Simulation summary

At the GGA-PBEsol level, Sn2BiSbSe4S (Cm) shows a heat of formation of -0.33 eV/atom.